{"formula": "Si(111) with a single hydrogen atom chemisorbed on each first-layer silicon atom", "case": "etch step (*Si)3Si• + CH3Cl(g) → (*Si)3SiCl + CH3(g) (the dangling bond taking Cl from CH3Cl), A_cell = 1.15 nm²", "xc": "HSE06-D3(BJ)//r2SCAN+rVV10 with a ωB97M-V cluster correction", "remark": "not checked against measurements", "adsorption energy before reaction (negative if bound) [eV]": -0.23, "reaction energy (from the separated reactants to the separated products) [eV]": -0.59, "reaction energy (from the separated reactants to the adsorbed products, before desorption) [eV]": -0.63, "desorption energy of the gaseous product [eV]": 0.04}
{"formula": "α-cristobalite SiO2(101) with 4.9 single Si-OH groups per nm²", "case": "reaction Hf-O-H* + HfCl4 → Hf-O-HfCl3* + HCl (next cycle's ligand exchange; following O-H* + HfCl4 → O-HfCl3* + HCl and then O-HfCl3* + H2O → O-HfCl2(OH)* + HCl and then O-HfCl2(OH)* + H2O → O-HfCl(OH)2* + HCl and then O-HfCl(OH)2* + H2O → O-Hf(OH)3* + HCl; the grafted Hf is bonded to one O and one OH of the surface), in-plane supercell area 1.63 nm²", "xc": "rev-vdW-DF2//r2SCAN+rVV10", "remark": "not checked against measurements", "adsorption energy before reaction (negative if bound) [eV]": -1.68, "reaction energy (from the separated reactants to the separated products) [eV]": -0.56, "reaction energy (from the separated reactants to the adsorbed products, before desorption) [eV]": -0.64, "desorption energy of the gaseous product [eV]": 0.07}
{"formula": "otherwise H-covered Si(001)-2×1", "case": "reaction SiH3Cl(g) → SiH3* + Cl* (dissociative adsorption) at the two atoms of one dimer (bare Ge and bare Ge), 2.36 nm² cell", "xc": "ωB97M-V//r2SCAN+rVV10", "remark": "not checked against measurements", "adsorption energy before reaction (negative if bound) [eV]": -0.53, "reaction energy (from the separated reactants to the product) [eV]": -1.80}